Simulation summary

With r²SCAN, we obtain for Sc3NiPt2In3 (P-62m) a 5s orbital population per In atom (occupied states) of 1.2, a centroid of the occupied In 5s PDOS (EF = 0) of -5.99 eV, a 5p orbital population per In atom (occupied states) of 2.5 and a centroid of the occupied In 5p PDOS (EF = 0) of -2.84 eV.
Calculations on ZrFe4Ga8 (I4/mmm) with r²SCAN yield a 4d orbital population per Zr atom (occupied states) of 3.1, a centroid of the occupied Zr 4d PDOS (EF = 0) of -2.33 eV, a 3d orbital population per Fe atom (occupied states) of 6.8, a centroid of the occupied Fe 3d PDOS (EF = 0) of -2.47 eV, a 4s orbital population per Ga atom (occupied states) of 1.0 and a centroid of the occupied Ga 4s PDOS (EF = 0) of -7.09 eV.
Calculations on C11H14ClNOS (P2_1) with r2SCAN+rVV10 yield a 2p orbital population per C atom (occupied states) of 2.9, a mean energy of the filled carbon 2p states measured from the valence band edge of -4.75 eV, a 1s orbital population per H atom (occupied states) of 0.7, a mean energy of the filled hydrogen 1s states measured from the valence band edge of -4.97 eV, a 2p orbital population per O atom (occupied states) of 4.8 and a mean energy of the filled oxygen 2p states measured from the valence band edge of -2.80 eV.
Calculations on hexagonal lanthanum phosphate with r²SCAN yield a 2p orbital population per O atom (occupied states) of 4.9 and a mean energy of the filled oxygen 2p states measured from the valence band edge of -2.28 eV.
With r²SCAN, we obtain for Sr2Au3Al4Ge (P-4m2) a 4p orbital population per Ge atom (occupied states) of 3.1 and a centroid of the occupied Ge 4p PDOS (EF = 0) of -3.39 eV.
Calculations on CeRhPb (P-62m) with r²SCAN yield a 6s orbital population per Pb atom (occupied states) of 1.4, a centroid of the occupied Pb 6s PDOS (EF = 0) of -8.88 eV, a 6p orbital population per Pb atom (occupied states) of 2.5 and a centroid of the occupied Pb 6p PDOS (EF = 0) of -2.43 eV.
Calculations on Sr2Pd3AuZn4 (P-4m2) with r²SCAN yield a 4d orbital population per Pd atom (occupied states) of 9.7, a centroid of the occupied Pd 4d PDOS (EF = 0) of -3.02 eV, a 5d orbital population per Au atom (occupied states) of 9.8, a centroid of the occupied Au 5d PDOS (EF = 0) of -4.93 eV, a 3d orbital population per Zn atom (occupied states) of 10 and a centroid of the occupied Zn 3d PDOS (EF = 0) of -7.39 eV.
With r²SCAN, we obtain for Hf4VIn3 (P4/mmm) a 5d orbital population per Hf atom (occupied states) of 3.1, a centroid of the occupied Hf 5d PDOS (EF = 0) of -1.85 eV, a 3d orbital population per V atom (occupied states) of 3.8, a centroid of the occupied V 3d PDOS (EF = 0) of -1.73 eV, a 5s orbital population per In atom (occupied states) of 1.0 and a centroid of the occupied In 5s PDOS (EF = 0) of -6.34 eV.
With r²SCAN, we obtain for Ca2ZnP (Amm2) a 3d orbital population per Zn atom (occupied states) of 10, a centroid of the occupied Zn 3d PDOS (EF = 0) of -7.60 eV, a 3p orbital population per P atom (occupied states) of 4.9 and a centroid of the occupied P 3p PDOS (EF = 0) of -3.02 eV.
With r²SCAN, we obtain for Pd2Pt8Ga (C2/m) a 4d orbital population per Pd atom (occupied states) of 9.3, a centroid of the occupied Pd 4d PDOS (EF = 0) of -2.74 eV, a 5d orbital population per Pt atom (occupied states) of 8.9, a centroid of the occupied Pt 5d PDOS (EF = 0) of -3.38 eV, a 4s orbital population per Ga atom (occupied states) of 1.2 and a centroid of the occupied Ga 4s PDOS (EF = 0) of -7.85 eV.
With r²SCAN, we obtain for La2Pd4CuGe3 (P-4m2) a 3d orbital population per Cu atom (occupied states) of 9.7, a centroid of the occupied Cu 3d PDOS (EF = 0) of -2.61 eV, a 4s orbital population per Ge atom (occupied states) of 1.4, a centroid of the occupied Ge 4s PDOS (EF = 0) of -8.86 eV, a 4p orbital population per Ge atom (occupied states) of 2.9 and a centroid of the occupied Ge 4p PDOS (EF = 0) of -2.99 eV.
Calculations on Bi3IrO7 (Cmcm) with r²SCAN yield a 2p orbital population per O atom (occupied states) of 4.9 and a centroid of the occupied O 2p PDOS (EF = 0) of -4.03 eV.
Calculations on HfZr3Bi2 (Cmmm) with r²SCAN yield a 6p orbital population per Bi atom (occupied states) of 3.5 and a centroid of the occupied Bi 6p PDOS (EF = 0) of -3.61 eV.
Calculations on Y4Ni4In (C2/m) with r²SCAN yield a 4d orbital population per Y atom (occupied states) of 2.1, a centroid of the occupied Y 4d PDOS (EF = 0) of -2.01 eV, a 3d orbital population per Ni atom (occupied states) of 8.9, a centroid of the occupied Ni 3d PDOS (EF = 0) of -1.89 eV, a 5s orbital population per In atom (occupied states) of 1.2 and a centroid of the occupied In 5s PDOS (EF = 0) of -6.17 eV.
With r²SCAN, we obtain for Ba3Ni4As4 (Pmmm) a 5p orbital population per Ba atom (occupied states) of 6.0, a centroid of the occupied Ba 5p PDOS (EF = 0) of -13.12 eV, a 3d orbital population per Ni atom (occupied states) of 9.0, a centroid of the occupied Ni 3d PDOS (EF = 0) of -1.39 eV, a 4s orbital population per As atom (occupied states) of 1.7 and a centroid of the occupied As 4s PDOS (EF = 0) of -10.88 eV.
Calculations on zinc orthotellurate (P2_1/c) with r²SCAN yield a 2p orbital population per O atom (occupied states) of 5.2 and a mean energy of the filled oxygen 2p states measured from the valence band edge of -2.79 eV.
With r2SCAN+rVV10, we obtain for C9H7Mo2N7O6 (P-1) a 4d orbital population per Mo atom (occupied states) of 3.4, a mean energy of the filled molybdenum 4d states measured from the valence band edge of -4.78 eV, a 2p orbital population per C atom (occupied states) of 2.7, a mean energy of the filled carbon 2p states measured from the valence band edge of -4.93 eV, a 2p orbital population per O atom (occupied states) of 4.7 and a mean energy of the filled oxygen 2p states measured from the valence band edge of -3.23 eV.
With r²SCAN, we obtain for NiSn2Te2F2 (P-4m2) a 5s orbital population per Te atom (occupied states) of 1.8, a centroid of the occupied Te 5s PDOS (EF = 0) of -11.51 eV, a 5p orbital population per Te atom (occupied states) of 4.4, a centroid of the occupied Te 5p PDOS (EF = 0) of -3.00 eV, a 2p orbital population per F atom (occupied states) of 5.6 and a centroid of the occupied F 2p PDOS (EF = 0) of -5.95 eV.
Calculations on CuAs7PS7Cl (P2_1/c) with r2SCAN+rVV10 yield a 3p orbital population per S atom (occupied states) of 4.4, a mean energy of the filled sulfur 3p states measured from the valence band edge of -3.06 eV, a 3p orbital population per Cl atom (occupied states) of 5.6 and a mean energy of the filled chlorine 3p states measured from the valence band edge of -2.62 eV.
With r²SCAN, we obtain for Zr6ZnTe2 (P-62m) a 4d orbital population per Zr atom (occupied states) of 3.3, a centroid of the occupied Zr 4d PDOS (EF = 0) of -1.84 eV, a 3d orbital population per Zn atom (occupied states) of 9.9, a centroid of the occupied Zn 3d PDOS (EF = 0) of -7.40 eV, a 5s orbital population per Te atom (occupied states) of 1.6 and a centroid of the occupied Te 5s PDOS (EF = 0) of -13.30 eV.
With r²SCAN, we obtain for AuSn2As (R-3m) a 4s orbital population per As atom (occupied states) of 1.7, a centroid of the occupied As 4s PDOS (EF = 0) of -10.76 eV, a 4p orbital population per As atom (occupied states) of 3.5 and a centroid of the occupied As 4p PDOS (EF = 0) of -3.22 eV.
Calculations on Sc6NbO12 (R-3) with r²SCAN yield a 3d orbital population per Sc atom (occupied states) of 1.2, a centroid of the occupied Sc 3d PDOS (EF = 0) of -2.33 eV, a 4d orbital population per Nb atom (occupied states) of 2.5, a centroid of the occupied Nb 4d PDOS (EF = 0) of -3.59 eV, a 2p orbital population per O atom (occupied states) of 4.9 and a centroid of the occupied O 2p PDOS (EF = 0) of -1.87 eV.
Calculations on Fe(H2PO2)3 (R-3) with r2SCAN+rVV10 yield a 3d orbital population per Fe atom (occupied states) of 5.7, a mean energy of the filled iron 3d states measured from the valence band edge of -4.05 eV, a 1s orbital population per H atom (occupied states) of 1.0, a mean energy of the filled hydrogen 1s states measured from the valence band edge of -4.37 eV, a 3p orbital population per P atom (occupied states) of 1.9 and a mean energy of the filled phosphorus 3p states measured from the valence band edge of -5.28 eV.
With r²SCAN, we obtain for SrAg4In4 (I4/m) a 4d orbital population per Ag atom (occupied states) of 9.8, a centroid of the occupied Ag 4d PDOS (EF = 0) of -5.01 eV, a 5s orbital population per In atom (occupied states) of 1.4, a centroid of the occupied In 5s PDOS (EF = 0) of -5.08 eV, a 5p orbital population per In atom (occupied states) of 2.2 and a centroid of the occupied In 5p PDOS (EF = 0) of -2.87 eV.